Compound & Symmetry & Functional & Result \\
\hline
Rb$_3$FeO$_2$ & P4$_2$/mnm & r2SCAN meta-GGA & maximum magnetic moment on an individual atom 2.51 μB; saturation magnetization 0.00 T; energy gain of the FM state over the most stable alternative spin configuration -5 meV per magnetic atom \\
ThAsO & P4/nmm & DFT (PBE) & E$_{form}$ -2.3 eV per atom \\
YFe$_2$Si$_2$ & I4/mmm & DFT (PBE) & maximum magnetic moment on an individual atom 0.43 μB; saturation magnetization 0.00 T; unsigned degree of spin polarisation at E$_F$ 0.0 %; energy gain of the FM state over the most stable alternative spin configuration 0.0 meV per magnetic atom \\
CaRh$_2$O$_4$ & Pnma & r2SCAN meta-GGA & net magnetic moment μ 0.0 μ_B/atom \\